{"compound": "metathesis reaction MoBr4 + Al(CH3)3 → Mo(CH3)Br3 + Al(CH3)2Br in the gas phase", "method": "ωB97X-D3(BJ)", "length of the reacting Mo–Br bond in the first reactant [Å]": 2.36, "MBO(Mo–Br) for the reacting bond in the first reactant": 1.17, "Mo Hirshfeld charge (first reactant) [e]": 0.49, "d(Al–C) of the reacting bond in the second reactant [Å]": 1.96, "MBO(Al–C) for the reacting bond in the second reactant": 1.05, "net atomic charge of Al in the second reactant from Hirshfeld analysis [e]": 0.59}
{"compound": "gas-phase complex formed between MoBr4 and (CH3)2NNH2 before protolysis releases HBr and leaves Mo(CH3N(CH3)NH)Br3", "system": "S = 1", "method": "ωB97X-D3(BJ)", "molybdenum–bromine distance for the bond that the reaction cleaves [Å]": 2.52, "molybdenum-bromine bond order from Mayer analysis for the bond that the reaction breaks": 0.91, "hydrogen–nitrogen distance for the bond that the reaction cleaves [Å]": 1.02, "hydrogen-nitrogen bond order from Mayer analysis for the bond that the reaction breaks": 0.91, "Mo–N separation for the bond created by the reaction [Å]": 2.13, "Mayer bond order of the new Mo–N bond made by the reaction": 0.91}